Calculated properties

Crystal; Symmetry; System; Method; Remark; Result
Ti2Rh2SbAs; Pm; N on As's site, site 1a at 0.25 0 0.24; r2SCAN with HSE06 band edges; -; "trap level Et − Ev (0/-1) 0.31 eV; trap depth Ec − Et (0/-1) 1.19 eV; trap level Et − Ev (-1/-2) 0.80 eV; trap depth Ec − Et (-1/-2) 0.70 eV; trap level Et − Ev (-2/-3) 0.93 eV; trap depth Ec − Et (-2/-3) 0.56 eV"
BaMgGe (001); No. 129; terminated by Ba over Ge; r²SCAN; -; work function φ 1.60 eV
CdZn3Se4; No. 215; antisite Se on the Cd sublattice (Se_{Cd}); r2SCAN with HSE06 band edges; further charges may be stable; "trap level Et − Ev (+2/+1) 0.29 eV; trap depth Ec − Et (+2/+1) 1.81 eV; trap level Et − Ev (+1/0) 0.66 eV; trap depth Ec − Et (+1/0) 1.44 eV; trap level Et − Ev (0/-2) 1.80 eV; trap depth Ec − Et (0/-2) 0.30 eV"
rock-salt CaSe; -; Na substituting for Ca (Na_{Ca}); r2SCAN+rVV10 with HSE06 band edges; further charges may be stable; "trap level Et − Ev (0/-1) 0.26 eV; trap depth Ec − Et (0/-1) 2.71 eV"
Ti2In5; No. 127; neutral In monovacancy (V_{In}), Wyckoff position 2c at (0, 0.5, 0.5), In-rich limit; r²SCAN; -; formation energy 1.25 eV
Zn2SnSiP4; I-4; (001) surface, ending in half a plane of ZnSn over 2 P, from the bulk band edges; r²SCAN; -; E_vac − E_CBM 3.31 eV
zinc-blende BN; -; B monovacancy (V_{B}); r2SCAN with HSE06 band edges; further charges may be stable; "trap level Et − Ev (-2/-3) 4.25 eV; trap depth Ec − Et (-2/-3) 1.55 eV"
Sr2Zn2As3; No. 12; As_Zn–Zn_As double antisite, charge: 0; r²SCAN; ends as another defect, in which an exchanged atom lies far from the site that it was given; close anti-site pair energy 2.49 eV
HfZrO4; No. 2; neutral Hf monovacancy (V_{Hf}), Hf-rich; r²SCAN; -; Δμ_tot 0.0 Bohr magnetons
Ti3NiIr2GaAl2 (011); No. 38; terminated by half a layer of Ga over TiNiAl and, on the other side, terminated by half a layer of Ga over Ir; r²SCAN; -; "average surface energy 2.36 J m-2; average of the principal surface stresses (mean of both faces, tension positive) 1.7 N/m"
CaMg2Bi2; No. 164; Ca monovacancy (V_{Ca}); r2SCAN+rVV10 with HSE06 band edges; -; "trap level Et − Ev (0/-1) 0.01 eV; trap depth Ec − Et (0/-1) 1.10 eV; trap level Et − Ev (-1/-2) 0.06 eV; trap depth Ec − Et (-1/-2) 1.06 eV"
ZnSnP14; No. 62; Si substituting for P (Si_{P}), 8d site (0.02, 0.58, 0.85); r2SCAN with HSE06 band edges; -; "unpaired-electron count n_unp at a net charge of +1 0.00; unpaired-electron count n_unp at a net charge of 0 1; unpaired-electron count n_unp at a net charge of -1 0.00"